First-principles data

amorphous-phase InGaZnO4, O atom (bonded to 2 In, 1 Ga and 1 Zn; 3.86 Å from the defect) at interstitial H (charge +1; as a hydroxyl; nearest metals Ga at 2.3 Å, In at 2.6 Å, Ga at 2.6 Å, Zn at 2.7 Å and Ga at 2.9 Å); LAK on r2SCAN geometries (remark: such values missed their lab check; a learned potential made the glass); nuclear quadrupole coupling constant C_Q of ¹⁷O -2.35 MHz
CH2CH2CH2CH2CH2CH2 ring adsorbed on W(110); RPBE//rev-vdW-DF2 (remark: the same calculation in rev-vdW-DF2 missed its lab check); E_ads (negative if bound) 0.36 eV; E_form using CH4 gas and H2 gas as references 5.07 eV
(010) 180° DW in polar Pca21-phase HfO2, with the tetragonal pattern kept and the polar layers shifted by half a cell; HSE06 on r2SCAN+rVV10 geometries (remark: not checked against measurements); σ_DW 348.4 mJ/m²; E_m of the whole wall for one step, with O retained in its cation tetrahedron 29.8 mJ/m²
gaseous IrI⁻, quartet, anion of: iridium monoiodide; ωB97M-V//ωB97X-D3(BJ) (remark: a ground state's spin is unsure); ΔE_elec (doublet − quartet) 0.04 eV
hcp cobalt, W_{Co}; RPBE (remark: this method missed its lab check); lowest eigenvalue of the elastic dipole tensor (positive for lattice expansion) 3.6 eV; P_2, elastic dipole tensor eigenvalue with P_1 ≤ P_2 ≤ P_3 (positive for expansion) 4.9 eV; largest principal value of the elastic dipole tensor (positive for lattice expansion) 4.9 eV
gaseous IrBr4; PBE0-D3(BJ) (remark: a ground state's spin is unsure); energy of the quartet relative to the doublet -0.8 kJ/mol
amorphous Al2O3 with 7.2 F atoms/nm², surface Al atom (bonded to 2 F and O, and to C of the adsorbate; level with the adsorbate-free surface's top heavy atom) beside reacted InMe3 (split into C2H6In (on F) and CH3 (on Al)), coverage 0.90 per nm²; r2SCAN on r2SCAN+rVV10 geometries (remark: one small patch, and a learned potential made the glass; the surface is metastable, as it has a lower form; other products may be lower); ground-state q_Bader(Al) 2.43 e; Q_Bader of Al (final state, incl. core-hole charge) 2.78 e
amorphous oxide with a metal composition of In:Ga:Zn = 5:1:3, In atom (bonded to 6 O; 3.82 Å from the defect) at an O vacancy holding one H (charge +1; as H on metal; the missing O was bonded to 3 In and 1 Zn; nearest metals In at 1.9 Å, In at 2.5 Å, In at 2.5 Å, Zn at 2.6 Å and In at 3.3 Å); r²SCAN (remark: such values missed their lab check, which had only other elements; a learned potential made the glass; includes a lasting rearrangement of the glass); ¹¹⁵In nuclear quadrupole coupling constant (C_Q) 105 MHz; electric field gradient asymmetry parameter 0.51
gaseous Hf(OH)2; PBE0-D3(BJ); molecular dipole moment 2.17 D; energy of the highest-lying occupied molecular orbital -4.93 eV; calculated HOMO-LUMO energy gap 3.44 eV; E_ZPVE 66.0 kJ mol⁻¹; S⦵(298 K) 303 J/(mol K); ω of the strongest IR band (harmonic) 4008 cm⁻¹
Si30C10O55H30 model of organosilicate glass (SiCOH) with a methyl-to-silicon ratio of 1:3, reaction Si-O + NH3 → Si-NH2 + H-O of one molecule with one Si-O bond, at one 1.6 Å bond picked as typical, with the attacked Si bonded to 4 O, and the leaving O to 2 Si at an angle of 153° to the bond; PBE0-D3(BJ) on r2SCAN+rVV10 geometries (remark: barely checked against measurements; the glass is a bond-switching model; probably about 0.2 eV too low, to judge by coupled cluster on molecules); reaction barrier measured from the free molecule and the empty glass 1.78 eV; ΔE‡ relative to the molecule's lowest minimum beside the bond 0.56 eV
wurtzite Ga0.75Sc0.25N with B on 4.17% of the cation sites, stress-free, one quasi-random Ga34Sc12B2N48 cell, single domain; GGA-PBEsol (remark: not checked against measurements); stiffness coefficient C11 292 GPa; stiffness coefficient C12 139 GPa; stiffness coefficient C13 118 GPa; stiffness coefficient C33 257 GPa; stiffness coefficient C44 79 GPa
the gas-phase reaction HN(CH3)2 + Si(OH)(OSiH3)3 → H2O + Si(OSiH3)3(N(CH3)2), second reactant: a molecular model of a lone silanol; surface modeled: silica; r2SCAN-D4//ωB97X-D3(BJ) (remark: not checked against measurements); singlet TS enthalpy at 298 K with respect to the isolated reactants (step 1 of 2) 87.3 kJ mol⁻¹
Si(110), with one H on each top Si atom, reaction Si-H* + AsH3 → Si-AsH2* + H2, 1.25 nm² cell, gas at 10 Pa; transition-state theory on ωB97M-V//r2SCAN+rVV10 (remark: r2SCAN+rVV10 missed its lab check on sticking probabilities); common logarithm of the net per-site reaction rate in s⁻¹ at 150 °C, competition from other reactions ignored -25.3; common logarithm of the net per-site reaction rate in s⁻¹ at 250 °C, competition from other reactions ignored -20.1; common logarithm of the net per-site reaction rate in s⁻¹ at 350 °C, competition from other reactions ignored -16.5; common logarithm of the net per-site reaction rate in s⁻¹ at 450 °C, competition from other reactions ignored -14.0
gas-phase reaction SeH(NCO) → SeH + NCO; a collision-limit estimate on ωB97M-V//PBE0-D3(BJ) (remark: not checked against measurements); log₁₀ of the upper-bound high-pressure-limit rate coefficient in s⁻¹ at 200 °C -9.6; log₁₀ of the upper-bound high-pressure-limit rate coefficient in s⁻¹ at 300 °C -5.0; log₁₀ of the upper-bound high-pressure-limit rate coefficient in s⁻¹ at 400 °C -1.7
4H-silicon carbide, B_{C}–H_{i} pair, in its lowest form at each charge; HSE06 (remark: not checked against measurements); change in defect formation energy at -1.5% volumetric strain under hydrostatic deformation, charge state 0 137 meV; change in defect formation energy at +1.5% volumetric strain under hydrostatic deformation, charge state 0 -135 meV; change in defect formation energy at -2% biaxial strain in the (001) plane for charge state 0 314 meV; change in defect formation energy at +2% biaxial strain in the (001) plane for charge state 0 -306 meV; change in defect formation energy at -1% strain under uniaxial stress along [100] for charge state 0, most favorable orientation 51 meV; change in defect formation energy at +1% strain under uniaxial stress along [100] for charge state 0, most favorable orientation -80 meV
atomic Cl adsorbed on Al-terminated θ-CuAl2(001) precovered with 15.7 Al per nm², 1.46 nm² cell; RPBE//rev-vdW-DF2 (remark: the same calculation in rev-vdW-DF2 missed its lab check on clean surfaces; the surface itself rearranges); E_ads (negative if bound) -3.61 eV; adsorption energy penalty vs. the clean surface (positive = weaker binding) -0.03 eV
acidic hydrolysis of the SiC or SiCO cluster model Si(OH)3-C(SiH3)3 at its Si–C bond by H3O⁺ in the aqueous phase, 3 further explicit waters, etchant at 1 mol/L, associative path; ωB97M-V/SMD//B3LYP-D4 (remark: this method missed its lab check; a structure keeps a stray imaginary mode; probably too high, as the hydronium must stay beside the bond); Gibbs free energy of the intermediate (adduct) relative to the separated reactants at 25 °C 88.6 kJ mol⁻¹
gas-phase electron-impact dissociative ionization RuH4 + e⁻ → RuH3⁺ (rearranged) + H + 2e⁻; r2SCAN-D4//ωB97X-D3(BJ) (remark: not checked against measurements); thermodynamic threshold energy at 0 K 10.86 eV
AlI2 on Al-terminated RuAl(100) with 20.5 O atoms per nm² preadsorbed, 1.07 nm² cell; rev-vdW-DF2 (remark: this method missed its lab check on clean surfaces; the surface itself rearranges; the layer rearranges into a lower form than its reference; may include a further rebuilding of the surface); formation energy referenced to solid Al and gas-phase HI and H2 -5.94 eV; adsorption energy penalty vs. the clean surface (positive = weaker binding) -2.64 eV
gaseous MoF2Cl3, name: trichlorodifluoromolybdenum; PBE0-D3(BJ)//ωB97X-D3(BJ) (remark: not checked against measurements); first vertical ionization energy 9.76 eV; first adiabatic ionization energy 9.35 eV; electron affinity (vertical) 3.45 eV; adiabatic EA 3.87 eV; anion vertical detachment energy 4.20 eV
atomic S adsorbed on Si0.5Ge0.5(100)-(2×1), with one H on each dimer atom, coverage 0.82 per nm²; RPBE-D3//r2SCAN+rVV10 (remark: not checked against measurements; one random arrangement of the alloy; a bond of the surface opens); adsorption energy E_ads (negative = exothermic) -4.15 eV
a-SiO2 with 4.1 OH/nm², reaction O-H* + SiH3(NSi2H6) → O-SiH3* + disilazane (first ligand exchange), 1.45 nm² cell; RPBE//r2SCAN+rVV10 (remark: not checked against measurements; one patch of a glass that a learned potential made); reactant adsorption energy (negative if bound) 0.34 eV; overall reaction energy, from separated reactants to separated products -0.43 eV; reaction energy at the most stable site found, from separated reactants to separated products -0.41 eV; energy of reaction from isolated reactants to adsorbed products, before any product desorbs -0.17 eV; E_des of the gaseous product -0.25 eV
defect complex of Al_Ga and H near the interface of amorphous HfO2 on amorphous InGaZnO4, 1.0 Å into the amorphous InGaZnO4 from interface 1; HSE06 (remark: one site in one model; not checked against measurements); binding energy E_b referenced to an isolated H atom, positive for a bound state, for the Fermi level at the valence band maximum of amorphous InGaZnO4 6.20 eV; H binding energy with E_F at midgap of a-InGaZnO4 (free-atom reference, positive = bound) 4.89 eV; dissociation energy for release of a free H atom, E_F = E_CBM of a-InGaZnO4 3.58 eV
missing O atom near the interface of an Al2O3 film on Si(001), 0.2 Å into the amorphous Al2O3 from interface 1, the upper (001) face of Si against Al2O3, total charge +1, reaction: H in the O vacancy → the vacancy + H on a nearby anion; HISS (remark: one path at one site in one model; not checked against measurements); reaction energy 0.02 eV
Ru2Al3 (I4/mmm, tetragonal), 0.2 at.% excess Ru; r2SCAN + transition-state theory with r2SCAN vibrations (remark: this method missed its lab check on diffusion in compounds; a lower path may exist; uses lower magnetic states in which it wasn't relaxed); Arrhenius activation energy of the c-axis mass-transport diffusion coefficient of Ru (not the tracer coefficient) at 300 °C 3.82 eV; log₁₀(D_c / cm² s⁻¹) for net Ru transport at 100 °C (non-tracer) -52.7; log₁₀(D_c / cm² s⁻¹) for net Ru transport at 300 °C (non-tracer) -34.6; log₁₀(D_c / cm² s⁻¹) for net Ru transport at 400 °C (non-tracer) -29.7; pre-exponential factor of the net-transport (non-tracer) diffusion coefficient of Ru along the c axis 0.09 cm²/s; activation volume ΔV* of the net-transport diffusion coefficient of Ru along c (not the tracer coefficient) 0.95 atomic volumes
polar orthorhombic (Pca21) HfO2 with La on 12.5% of the cation sites, Ce on 6.25% of the cation sites and compensating vacancies on 3.12% of the O sites, stress-free, one quasi-random Hf26La4Ce2O62 cell, uniform polarization reversal with the polar and spacer layers swapping roles; r2SCAN+rVV10 (remark: the polar phase is strongly distorted); transition-state volume per cation 35.22 Å^3; calculated band gap (at the transition state) 2.10 eV
reaction NbH3Cp2* → NbH3(cyclo[CCHCHCHCH])(Cp)* + H* on Si-terminated NbSi2(10-12); RPBE//rev-vdW-DF2 (remark: this method puts whole depositions too far uphill); reaction energy E_rxn, non-interacting separate adsorbates -0.31 eV
gaseous CH3CCCH2; ωB97M-V//ωB97X-D3(BJ) (remark: not checked against measurements); first adiabatic ionization energy 7.81 eV
amorphous SiOCN with 11 at.% H (Si40O40N18C10H14 model), one CH4 molecule, at one cell's bottleneck, in a ring of 7 Si, 2 N and 5 O atoms, centred 1.83 Å from the nearest atom of the undisturbed glass, closest contact H to O 1.96 Å; r2SCAN+rVV10 (remark: not checked against measurements; the glass is a bond-switching model); permeation barrier (highest point on the lowest-barrier path through the glass, relative to the free gas) 2.99 eV; energy barrier for diffusion along the easiest path through the glass (highest point minus lowest-energy site) 3.37 eV; ZPE-corrected minus uncorrected permeation barrier 0.18 eV
gas-phase dissociative ionization e⁻ + GaF3(thf) → GaF3⁺ + THF + 2 e⁻, thf: tetrahydrofuran; ωB97M-V//ωB97X-D3(BJ) (remark: not checked against measurements); thermodynamic threshold energy at 0 K 15.25 eV
isolated Mg⁰–Zn⁰ atom pair, lowest electronic state found, relative to the separate atoms; scalar-relativistic MP2 (remark: not checked against measurements); potential energy of interaction with the atoms 0.5 Å apart 718.4 eV; potential energy of interaction with the atoms 0.6 Å apart 417.7 eV; potential energy of interaction with the atoms 0.7 Å apart 255.6 eV; potential energy of interaction with the atoms 0.8 Å apart 154.3 eV; potential energy of interaction with the atoms 0.9 Å apart 93.84 eV; potential energy of interaction with the atoms 1 Å apart 59.01 eV
isolated Si⁰–V⁰ atom pair, lowest electronic state found, positive if the V end is positive; scalar-relativistic r2SCAN; μ at 1.6 Å separation 1.50 D; μ at 1.8 Å separation 2.31 D; μ at 2 Å separation 2.90 D